Computed values

Task: estimate the DFT (PBEsol) result for W3MoSe6Te2 in Pmm2 (+1% uniaxial strain along [001]) (remark: doubtful).
Answer: harmonic mean of the directional hole effective masses 0.997 m_e